DFT results

crystal; symmetry; case; method; remark; result
MoCo₄Pt; No. 216; -; EAM (force field); -; volume 12.6 Å³ per atom
Pb₃ZrHf₂O₉; No. 8; -; LAK; doubtful; mean electron effective mass 0.36 electron masses
Co₃Pt₄Cu₅; No. 156; -; HSE06; -; net magnetic moment 0.52 μB per atom
Cs2Sn2O5; C2/m; -; HSE06; -; theoretical band gap 3.06 eV
SrBi₂O₄; No. 12; under biaxial strain of -3% in the (100) plane; rev-vdW-DF2; doubtful; hole mass (harmonic mean over directions) 1.441 m_e
Sr2HgAsSb; Cmc21; -; BEEF-vdW; -; formation energy -0.80 eV per atom
TaVGe; No. 74; -; r²SCAN; -; formation energy -0.28 eV per atom
NiCu₅Pd₃; No. 44; -; SevenNet-0 (machine-learned potential); -; volume 13.0 Å³ per atom
Na₂Cu₂CrTe₄; No. 12; -; r²SCAN; -; formation energy -0.54 eV per atom
Li2SiTe3; Imm2; -; r²SCAN; -; mean electron effective mass 0.32 electron masses
Mo₄Ag; No. 87; -; SevenNet-l3i5 (machine-learned potential); -; "shear modulus (Hill average) 42.55 GPa; Young's modulus (Hill average) 119.6 GPa; elastic constant C11 263.7 GPa; elastic constant C12 175.0 GPa; elastic constant C13 181.3 GPa; elastic constant C33 287.1 GPa"
WPt6Ti5; Cmmm; on the lattice of WRu6Ti5; HSE06; -; theoretical band gap 0.00 eV
V₃MnIr₄; No. 65; -; optPBE-vdW; doubtful: it includes the strain energy of another functional's geometry; formation energy -0.47 eV per atom
Rb2TeO2F4; I4/m; -; SevenNet-l3i5 (machine-learned potential); -; "shear modulus (Hill average) 5.97 GPa; Young's modulus (Hill average) 14.93 GPa; elastic constant C11 15.88 GPa; elastic constant C12 5.77 GPa; elastic constant C13 6.41 GPa; elastic constant C33 21.95 GPa"
Lu₃PdNi₂; No. 123; under biaxial strain of -2% in the (100) plane; HSE06; -; volume 18.3 Å³ per atom
YGeSi; Cmcm; -; PBEsol; -; bulk modulus 84 GPa